Calculated properties

compound & symmetry & system & measured & functional & result \\
\hline
cubic GaAlMn$_{6}$C$_{2}$ & Fm$\bar{3}$m, No. 225 & no spin & - & DFT (r2SCAN) & density of states N(E) averaged over approximately E$_{F}$ ± 0.2 eV 1.643 states/eV per atom \\
rhombohedral HfTiCN & R3m, No. 160 & +0.5% uniaxial strain along [11-20] & - & DFT-PBE & density of states N(E) averaged over approximately E$_{F}$ ± 0.2 eV 0.312 states/eV per atom; average Fermi velocity 6.409 10⁵ m/s; total energy per atom referenced to zero strain 0.363 meV/atom; σ (uniaxial, tension positive) 2.173 GPa \\
tetragonal InZnLu$_{6}$C$_{2}$ & P4/mmm, No. 123 & +2.25% shear strain between [001] and [110] & - & DFT-PBEsol & density of states N(E) averaged over approximately E$_{F}$ ± 0.2 eV 0.692 states/eV per atom; total energy per atom referenced to zero strain 2.044 meV/atom; shear stress σ$_{s}$ 1.403 GPa \\
hexagonal Ru$_{4}$SiPd & P$\bar{6}$m2, No. 187 & on the lattice of Ru4SiGe & - & DFT-PBE & density of states N(E) averaged over approximately E$_{F}$ ± 0.2 eV 1.392 states/eV per atom; near-E$_{F}$ spin polarization 1.79 %; maximum site-projected spin moment 0.540 μB \\
hexagonal VTaBe$_{2}$C$_{2}$ & P$\bar{6}$m2, No. 187 & -0.75% biaxial strain in the (10-10) plane & - & DFT (r2SCAN) & density of states N(E) averaged over approximately E$_{F}$ ± 0.2 eV 0.429 states/eV per atom \\
AlB2-type MoB$_{2}$ & - & - & - & DFT-PBE & density of states N(E) averaged over approximately E$_{F}$ ± 0.2 eV 0.502 states/eV per atom; average Fermi velocity 6.344 10⁵ m/s; Drude ħω_p (rms average over x, y and z) 8.093 eV; intraband plasma frequency ω$_{p}$ (E ∥ ab) 7.791 eV; ω$_{p}$ ∥ c 8.666 eV; product of resistivity and electron mean free path, averaged over directions 5.262 10⁻¹⁶ Ω m² \\
tetragonal Al$_{2}$RhRu$_{3}$Ti$_{2}$ & P4/mmm, No. 123 & +2% biaxial strain in the (001) plane & - & DFT (r2SCAN) & density of states N(E) averaged over approximately E$_{F}$ ± 0.2 eV 0.344 states/eV per atom; half-trace of the in-plane stress tensor (compression negative) 8.456 GPa \\
NiO & Fm-3m & - & ordered moment = 1.77 μB (for Ni) & DFT-PBE & density of states N(E) averaged over approximately E$_{F}$ ± 0.2 eV 0.559 states/eV per atom; average Fermi velocity 2.874 10⁵ m/s; near-E$_{F}$ spin polarization 8.54 %; maximum site-projected spin moment 1.453 μB \\
trigonal GeSi$_{3}$C$_{3}$Sn & P3m1, No. 156 & +0.8% uniaxial strain along [11-20] & - & DFT (LDA) & density of states N(E) averaged over approximately E$_{F}$ ± 0.2 eV 0.128 states/eV per atom \\
rhombohedral La$_{2}$RuBiO$_{6}$ & R3, No. 146 & at 5 GPa & - & SCAN & density of states N(E) averaged over approximately E$_{F}$ ± 0.2 eV 0.334 states/eV per atom; near-E$_{F}$ spin polarization -99.99 %; maximum site-projected spin moment 0.793 μB \\
orthorhombic Si$_{3}$C$_{2}$ & Imm2, No. 44 & - & - & DFT-PBE & density of states N(E) averaged over approximately E$_{F}$ ± 0.2 eV 0.138 states/eV per atom \\
orthorhombic Ni$_{2}$CoFe & Pmm2, No. 25 & +0.5% uniaxial strain along [001] & - & DFT (LDA) & density of states N(E) averaged over approximately E$_{F}$ ± 0.2 eV 1.102 states/eV per atom; average Fermi velocity 2.501 10⁵ m/s; near-E$_{F}$ spin polarization -65.85 %; maximum site-projected spin moment 2.576 μB; total energy per atom referenced to zero strain 0.235 meV/atom; σ (uniaxial, tension positive) 1.394 GPa \\